Simulation summary

Formula  Space group  Case  Functional  Remark  Result
zinc-blende cadmium monosulfide  F-43m, #216  chromium at an interstitial site, μi = μi(pure element) for every species  rev-vdW-DF2 with HSE06 band edges  a lower state may be missing; not checked against measurements  formation energy with Fermi level in mid gap 1.27 eV; most stable charge with Fermi level in mid gap 2 e
the reaction CCCHO* → HCO* + C2* on Mo(111)  -  -  harmonic transition-state theory on rev-vdW-DF2  this method missed its lab check on barriers  log10 of the forward rate constant in s⁻¹ (200 °C) 9.6; log10 of the forward rate constant in s⁻¹ (300 °C) 10.2; log10 of the forward rate constant in s⁻¹ (400 °C) 10.6; log10 of the backward rate constant in s⁻¹ (300 °C, per site at unit coverages) 9.4
Rh(CH3C(O)CHC(CH2)O)(C2H4)2 adsorbed on Rh(111) precovered with 15.9 Si per nm²  -  1.57 nm² cell  RPBE//rev-vdW-DF2  the same calculation in rev-vdW-DF2 missed its lab check on clean surfaces  formation energy (against Rh(s), CH4(g), H2O(g) and H2(g)) 12.04 eV
a free-standing (112) film of 8 cation layers cut from tetragonal (P42/nmc) HfO2  -  indexed on a 3.6 × 3.6 × 5.2 Å cell, with 3 HF taken up on each face per 36 Å² cell  r2SCAN+rVV10  not checked against measurements; it may have no barrier to the lower form; sensitive to the arrangement of H; only metastable  magnitude of the difference between its faces' vacuum levels 0.01 eV; change in ionisation energy from the bare film (from the bulk band edge, mean of both faces) 1.66 eV
wurtzite AlN with B on 16.7% of the cation sites and Lu on 16.7% of the cation sites  -  stress-free, one quasi-random Al32B8Lu8N48 cell  DFT (PBEsol)  not checked against measurements  lattice constant a 3.162 Å; lattice constant c 4.915 Å
otherwise clean Si(001)-2×1, with its top layer of Ge  -  reaction C2H5* → H* + C2H4(g) (β-hydride elimination; the group's β H atom goes to a surface Ge atom that is two bonds from its site) at the two atoms of one dimer (Ge-C2H5 and Ge-H), 2.36 nm² cell  RPBE//r2SCAN+rVV10  not checked against measurements; a spin crossing wasn't calculated; a state with two lone dangling bonds may have a lower, spin-polarized form; its electronic state is in doubt  overall barrier (largest rise from any state to a later one, desorption included) 1.73 eV
monoclinic (P21/c) ZrO2 with Ti on 18.8% of the cation sites  -  stress-free, one quasi-random Zr26Ti6O64 cell  HSE06 hybrid DFT  not checked against measurements  theoretical band gap (counting any defect levels) 4.77 eV
clean GaN(10-10) (ε∥ = −3.0%)  -  neutral In atom on Ga's site, in-plane supercell area 1.24 nm²  HSE06-D3(BJ)//r2SCAN+rVV10  r2SCAN+rVV10 missed its lab check  segregation energy from the sixth atomic layer to the top atomic layer (negative if favourable) -0.37 eV; segregation energy from the sixth atomic layer to the second atomic layer (negative if favourable) 0.05 eV; segregation energy from the sixth atomic layer to the third atomic layer (negative if favourable) -0.10 eV; segregation energy from the sixth atomic layer to the fourth atomic layer (negative if favourable) -0.01 eV